{"formula": "K2CrI6O18", "sg": "P-1", "xc": "PBE+U", "V/N [Å³ per atom]": 16.3}